PBEsol predicts that Ir3Fe3Ni in Cmcm has a density of states N(E) averaged over approximately EF ± 0.4 eV of 1.141 states/eV per atom and a max. atomic spin moment ms of 2.276 μ_B.
LDA (VWN) gives Ti2S3Se in P3m1 a density of states N(E) averaged over approximately EF ± 0.2 eV of 0.563 states/eV per atom.
GLLB-SC gives Hf2TiSiO8 in Cmm2 (remark: doubtful) an electron effective mass of 2.07 m0.
r2SCAN predicts that VCoGe2 in P4/nmm (+0.5% biaxial strain in the (001) plane) has a density of states N(E) averaged over approximately EF ± 0.2 eV of 0.700 states/eV per atom, a strain-induced change in total energy of 0.713 meV per atom and an average in-plane stress (tensile positive) of 1.599 GPa.
HSE06 predicts that Ba3NiRu2Ir3As6 in F222 (+2.4% biaxial strain in (100), no Poisson relaxation) has a calculated band-gap energy of 0.0 eV.
r²SCAN+D3(BJ) gives C16H30Si2 in P-1 (under 0.5 GPa) (remark: doubtful: two programs disagree under rVV10) a directional harmonic mean hole mass ⟨1/mh*⟩⁻¹ of 2.812 m0.
B3LYP predicts that Al6N2P3As in P3m1 (at 8 GPa) has a calculated minimum direct band gap of 0.853 eV.
r2SCAN predicts that CdAsP in C2 (at 2 GPa) has a lattice constant a of 7.367 Å, a cell length b of 5.607 Å, a lattice parameter c of 6.298 Å, a mass density of 5.843 g/cm³, a mean nearest-neighbour (NN) spacing of 2.481 Å and a shortest bond length from Cd to its first coordination sphere of 2.819 Å.
r2SCAN predicts that ordered Mg0.5Zn0.5La2Ag in R-3m (+1% strain applied along the [0001] axis) has a lattice constant a of 5.426 Å, a lattice parameter c of 26.80 Å, a mass density of 6.279 g/cm³, a mean nearest-neighbour (NN) spacing of 3.213 Å, a shortest bond length from Mg to its first coordination sphere of 3.403 Å and a distance from Mg to its farthest first-shell neighbor of 3.675 Å.
SevenNet-0 (machine-learned potential) predicts that YbPd2Pt in P4/mmm (biaxially strained by -1.6% in the (001) plane) has a strain-induced change in total energy of 3.363 meV per atom and an average in-plane stress (tensile positive) of -1.997 GPa.
PBEsol gives Rh3Ag2Cu2 in I4mm a formation energy from the elements of 0.1 eV atom⁻¹.
HSE06 predicts that NiRuCu3 in Imm2 ([010]–[100] shear strain: +2.25%) has a calculated band-gap energy of 0.0 eV.
PBEsol gives CuHg2AlSe4 in Cm (-1% strain applied along the [001] axis) a strain-induced change in total energy of 0.395 meV per atom and a longitudinal stress in uniaxial tension (+) or compression (−) of -0.476 GPa.
mBJ predicts that Ba3W2O9 in R-3m (under 6 GPa) has a calculated minimum direct band gap of 3.855 eV.
HSE06 gives ordered Sn0.5Ge0.5Si2N4 in I-4 a calculated band-gap energy of 4.3 eV.
GFN1-xTB (tight binding) predicts that SnGe11Si2 in R3m (under 4 GPa) has a calculated band-gap energy of 0.0 eV.
r2SCAN gives YZr4O10 in I4/m ([110]–[001] shear strain: +1.5%) a calculated band-gap energy of 0.0 eV.
optPBE-vdW gives RhNiCu2Al4 in Imma (remark: doubtful: it includes the strain energy of another functional's geometry) a formation energy from the elements of -0.5 eV atom⁻¹.
PBEsol gives Nb3WC2N2 in P3m1 a formation energy from the elements of -0.8 eV atom⁻¹.
PBEsol+DMFT gives CoNi5 in C2/m a largest long-lived d-shell local moment in the paramagnetic state of 1.286 μ_B, a largest instantaneous d-shell moment m_inst of 1.754 μ_B and an effective mass enhancement of 2.523.
SevenNet-0 (machine-learned potential) gives BaMg2La in Fm-3m a formation energy from the elements of 0.0 eV atom⁻¹.
PBEsol gives ZrTi2PtSi4 in Pm (biaxially strained by +0.8% in the (001) plane) an atomic volume of 15 Å^3/atom.
HSE06+D3(BJ) gives C5H6N2Se4 in P-1 (under 6 GPa) a calculated band-gap energy of 0.0 eV.
PBEsol gives Co7Pt in Fm-3m (biaxially strained by +2% in the (001) plane) (remark: doubtful) a strain-induced change in total energy of 7.757 meV per atom.